Computed values

crystal	symmetry	system	theory	remark	result
ordered GaAs0.2Sb0.8	Cm, no. 8	-	PET-MAD-S 1.6+D3(BJ) (machine-learned potential)	-	Debye temperature Θ_D from the average sound velocity 266.2 K
Cu2HgTiTe4	I-42m, no. 121	-	r2SCAN	-	calculated band gap 0.2 eV
MgGeSb2O8	C2/m, no. 12	-	MACE-MPA-0+D3(BJ) (machine-learned potential)	without LO-TO splitting	top zone-centre optical mode 781 cm-1
ScZrAl4	F-43m, no. 216	-	LDA	-	heat of formation -0.5 eV atom⁻¹
Al2AsSb	P3m1	-3.6% biaxial strain in the (10-10) plane	PBEsol	-	lowest ω_opt(Γ) (< 0 if imaginary) 38.94 cm-1
CdFeSn	P4/nmm, no. 129	-	r2SCAN+rVV10	-	density 8.015 g/cm³; average nearest-neighbor distance 2.769 Å; length of lattice vector a 4.312 Å; c lattice constant 6.395 Å; average distance from the Fe site to its 12 nearest neighbors 2.876 Å
ordered Cd0.25Zn0.75Se0.5Te0.5	Pm, no. 6	-	LDA	-	m_e* 0.05 m_e
TiNbAl6	Cmmm, no. 65	-	r2SCAN	-	λ_ep 0.132; electron mean free path at room temperature 17.86 nm
ZrMo2SiC4	P3m1, no. 156	-	TM	-	volume per atom 13 Å3/atom
V2W	I4/mmm, no. 139	with the lattice vectors of Ta2W	PBEsol	-	lowest ω_opt(Γ) (< 0 if imaginary) 149.0 cm-1
CaMg3La2	P4/mmm, no. 123	-	optPBE-vdW	-	calculated band gap 0.0 eV
KNa2POS3	Cm, no. 8	-	r2SCAN	-	lowest ω_opt(Γ) (< 0 if imaginary) 80.01 cm-1; average electronic part of the relative permittivity 3.207; directionally averaged long-wavelength refractive index 1.791